Computed values

With r2SCAN+rVV10, we obtain for Sn2(OH)Cl2F3 [P1] a bulk modulus of 29 GPa.
Calculations on BaPt2O4 [P-1] with r²SCAN yield a bulk modulus of 119 GPa.